Within PBEsol, HfSi (Cmmm) (with the lattice vectors of TiSi) is found to have a polycrystalline shear wave velocity of 2.927 km s⁻¹ and a Debye temperature derived from elastic moduli of 404.3 K.

ordered Sn0.5Ge0.5 (P-3m1) was studied in WC, where its polycrystalline shear wave velocity equals 2.018 km s⁻¹ and its Debye temperature derived from elastic moduli equals 217.5 K.

Within PBE, GaAlPSb (Pmm2) is found to have a polycrystalline shear wave velocity of 3.036 km s⁻¹ and a Debye temperature derived from elastic moduli of 341.0 K.

Within r2SCAN+rVV10, GaAlAsSb (R3m) is found to have a polycrystalline shear wave velocity of 2.865 km s⁻¹ and a Debye temperature derived from elastic moduli of 321.4 K.